Compound & System & Method & Remark & Thermodynamic transition level ε(0/-1) relative to the 4H-SiC valence band maximum [eV] \\
\hline
interstitial C near the SiO$_2$ interfaces with the +c and −c polar faces of 4H-SiC (interface model 3) & 4.8 Å past interface 1 into amorphous SiO$_2$ on the 4H-SiC(0001) Si face, bonds to 1 O and 1 Si when charged +2, to 1 O and 2 Si when charged -2 & HISS & one site in one model; one charge is only metastable; includes a wider rearrangement of the stack; the defect moves or rebonds away from this site; its depth differs with its charge; the same calculation in HSE06 missed its lab check & 3.74 \\